Calculated properties

At the DFT (LDA) level, a two-dimensional structure of BP shows an electron affinity of 4.45 eV.

According to DFT (r2SCAN), a sheet of BiAsSe2Te (two layers, parallel, Te over Se) (remark: doubtful) has an electron affinity of 5.27 eV.

At the DFT (LDA) level, a two-dimensional structure of InSe (indium selenide) (two layers, turned 180°, Se over Se) shows an electron affinity of 4.64 eV.

According to PBE+D3(BJ), a two-dimensional structure of InTe (indium telluride) (two layers, parallel, Te over Te) has an electron affinity of 3.93 eV.

At the MS2 level, a two-dimensional structure of BiSbSe₃ (remark: doubtful) shows an electron affinity of 4.90 eV.

According to hybrid DFT (HSE06), a two-dimensional structure of WTe₂ (tungsten telluride) (two layers, parallel, Te over Te) has an electron affinity of 3.39 eV.

At the DFT-PBE level, a two-dimensional structure of TiSe₂ (titanium selenide) (two layers, parallel, Se over Ti) (remark: doubtful) shows an electron affinity of 5.77 eV.

According to DFT (LDA), a two-dimensional structure of SnZnSe₂ (tin zinc selenide) (two layers, parallel, Se over Zn) (remark: doubtful) has an electron affinity of 5.95 eV.